Computed values

GaN [P63/mmc]; DFT-LDA; calculated E$_{g}$ 1.05 eV [observed: GaN (P63mc): band gap = 3.39 eV (bulk)]
RbAgC$_{2}$ [P4/mmm], same cell size and shape as KAgC$_{2}$; DD-r2SCANH; calculated E$_{g}$ 4.56 eV
MgAg$_{2}$SiSe$_{4}$ [I$\bar{4}$2m]; HSE (remark: doubtful); calculated E$_{g}$ 0.44 eV
Ag6In [C2/m], on the lattice of Ag6Al; HSE; calculated E$_{g}$ 0.00 eV
ordered Ta$_{0.5}$Nb$_{0.5}$W$_{5}$ [P$\bar{1}$]; TM; calculated E$_{g}$ 0.00 eV
Zr3VCN [Imm2], on the lattice of Ti3VCN; DFT-LDA; calculated E$_{g}$ 0.00 eV
In$_{7}$PAs$_{6}$ [R3m], -1% [11$\bar{2}$0] uniaxial strain; HSE; calculated E$_{g}$ 0.45 eV
RbNa$_{2}$F$_{3}$ [Immm]; HISS; calculated E$_{g}$ 8.87 eV
RbLiS [F-43m]; DD-RSH-CAM; calculated E$_{g}$ 4.33 eV
Mo$_{3}$P [Pm$\bar{3}$n], same cell size and shape as V$_{3}$P; HSE; calculated E$_{g}$ 0.00 eV [observed: unstrained Mo3P (I-42m): band gap = 0 eV (a metal, no gap)]
InAl$_{5}$AsSb$_{5}$ [P3m1]; HISS; calculated E$_{g}$ 1.50 eV
BaY$_{2}$Ag$_{3}$ [P4/mmm]; HSE; calculated E$_{g}$ 0.00 eV
BaSnTe [P$\bar{6}$m2]; HSE; calculated E$_{g}$ 0.00 eV
CaMnAs [P4/nmm], on the lattice of BaMnAs; r2SCAN+D3(BJ) (remark: doubtful: it relaxed to a cell whose proportions differ from the given one's by over 8%); calculated E$_{g}$ 0.00 eV
Sr$_{2}$Hf$_{3}$O$_{8}$ [C2/m]; GW (G0W0@HSE06); calculated E$_{g}$ 6.61 eV
TiSnPtS$_{6}$ [P3m1], same cell size and shape as HfSnPtS$_{6}$; LC-ωPBE; calculated E$_{g}$ 5.47 eV
GaAlB2Sb4 [Pmm2], +1% biaxial strain in the (001) plane; r²SCAN (remark: doubtful: the gap is so narrow that the bands may be crossed or inverted); calculated E$_{g}$ 0.10 eV
ordered Mg$_{0.25}$Cd$_{0.25}$Zn$_{0.5}$S [Cm], (001) plane strained biaxially by +1.6%; HISS; calculated E$_{g}$ 3.54 eV
Ba$_{2}$Co$_{3}$IrAs$_{4}$ [C222]; HSE; calculated E$_{g}$ 0.00 eV
AlN [F$\bar{4}$3m], -3% [110] uniaxial strain; optB88-vdW; calculated E$_{g}$ 3.33 eV [observed: unstrained AlN (zinc blende, F-43m): band gap = 5.34 eV (indirect)]
Ba3Ti2O7 [Fmm2], at 5 GPa; GGA-PBEsol; calculated E$_{g}$ 1.92 eV
Au$_{2}$ZnSiSe$_{2}$S$_{2}$ [C2]; r²SCAN (remark: doubtful: this method may have relaxed the cell to another structure than the given one); calculated E$_{g}$ 1.94 eV
Rh$_{2}$In$_{3}$ [P$\bar{3}$m1], pressurized to 4 GPa; DFT-LDA; calculated E$_{g}$ 0.00 eV
BaMgAu [P4/nmm]; HISS (remark: doubtful: it relaxed to a cell whose proportions differ from the given one's by over 8%); calculated E$_{g}$ 0.00 eV